| crystal | space group | system | method | remark | result |
|---|---|---|---|---|---|
| monoclinic TlAu3O6 | C2/m, No. 12 | two-dimensional crystal, 2-layer-thick film | r2SCAN+rVV10 | - | electron affinity 5.16 eV |
| Cd3PbTa4O14 | R-3m | - | vdW-DF2 | doubtful: it includes the strain energy of another functional's geometry | energy of mixing from Pb2Ta2O7 and Cd2Ta2O7 in the Fd-3m structure -19.65 meV/atom |
| triclinic ordered Hf1.5Ti2.5CN2 | P1, No. 1 | - | r²SCAN | - | density of states within about 0.4 eV of the Fermi level 0.339 states/eV per atom |
| monoclinic V5Pd7 | C2/m, No. 12 | (100)-oriented surface, film thickness 8.1 Å | DFT-LDA | - | calculated band gap 0.00 eV |